| Crystal | Space group | System | Theory | Remark | Calculated band gap [eV] | measured |
|---|---|---|---|---|---|---|
| RaSb$_2$O$_6$ | P$\bar{3}$1m | +1.5% (0001) biaxial strain | r2SCAN | - | 3.2 | - |
| silver cadmium indium selenide AgCd$_2$InSe$_4$ | I$\bar{4}$2m | - | GW (G0W0@PBE) | - | 0.8 | - |
| MnS (manganese monosulfide) | P4$_2$/mnm | - | r2SCANh | - | 3.0 | - |
| L12 Pt$_3$Sn | Pm$\bar{3}$m | - | r2SCAN | - | 0.0 | - |
| smithsonite (zinc(II) carbonate) | - | - | vdW-DF2 | - | 3.5 | - |
| BaF2 | P4/nmm | -1.5% uniaxial strain along [110], other dimensions held | DD-r2SCANH+SOC | - | 11.2 | unstrained BaF2 (Fm-3m): band gap 10.5 eV |
| Li2SnF6 | P321 | +1% biaxial strain in the (10-10) plane | GW (G0W0@PBEsol) | - | 9.6 | - |
| Sr$_3$PtAl$_2$InPb$_2$ | Amm2 | - | rMS-RPBEl | - | 0.0 | - |
| ordered Sr$_{0.5}$Ca$_{0.5}$SO$_4$ | R$\bar{3}$ | uniaxial strain ε = +1.6% along [0001] | WC | - | 6.1 | - |
| Sc4AgZn2Al | C2/m | C2/m order | PBEsol | - | 0.0 | - |
| ordered KPt$_2$Se$_{0.5}$S$_{2.5}$ | Cm | cell parameters taken from Rb$_2$Pt$_4$SeS$_5$ | r2SCANh | - | 2.0 | - |
| intermetallic Ti$_8$AgAuAl$_6$ | I4/mmm | - | r2SCAN | - | 0.0 | - |
| iron tungsten phosphide FeWP$_2$ | P6$_3$/mmc | - | HSE06 | - | 0.0 | - |
| ZnInGeAs$_3$ | Cm | +1.5% (001) biaxial strain | HSE06 | doubtful | 0.2 | - |
| barium calcium mercury arsenide BaCaHgAs$_2$ | Cmc2$_1$ | - | HSE06 | - | 0.8 | - |
| intermetallic AgAuCu$_4$ | C2/m | [010] axis strained by -1.5%, remaining dimensions unchanged | r2SCAN | - | 0.0 | - |